[PET-OMat-S (machine-learned potential)] LiAg2Si (Fm-3m): energy of formation = -0.1 eV/atom
[DFT (PBEsol)] Ga4AlSbAs4 (R3m): volume = 24 Å³/atom
[SevenNet-0 (machine-learned potential)] Zn3InO4 (I-42m): bulk modulus = 112 GPa
[r2SCAN meta-GGA] TaMo2S2Se4 (P3m1): density of states within about 0.2 eV of the Fermi level = 0.453 states/eV per atom
[EAM (force field)] PdAg5 (Cmmm) (remark: without LO-TO splitting): top optical phonon = 182 cm-1
[HSE06 hybrid DFT] ZrAl2Ga (I4/mmm): energy of formation = -0.6 eV/atom
[DFT (PBEsol)] In2GaAl2N5 (Imm2): calculated band gap = 1.1 eV
[HSE06 hybrid DFT] Mg5Zr3 (I4/mmm): calculated band gap = 0.0 eV
[rVV10] BeSe (P4/nmm), +1% uniaxial strain along [100]: energy relative to the unstrained cell = 0.658 meV/atom, uniaxial stress, positive in tension = 1.131 GPa
[BEEF-vdW] GaAlWO6 (P-31c): elastic constant C13 = 98.56 GPa, elastic constant C33 = 256.6 GPa, elastic constant C44 = 70.00 GPa, Poisson's ratio (Hill average) = 0.291, longitudinal speed of sound in a polycrystal = 6.592 km/s, transverse speed of sound in a polycrystal = 3.581 km/s
[DFT (PBEsol)] Zn6HgSe3Te4 (R3m): energy of formation = -0.4 eV/atom
[r2SCAN meta-GGA] Cs4H4SeS3 (Cm): volume = 32 Å³/atom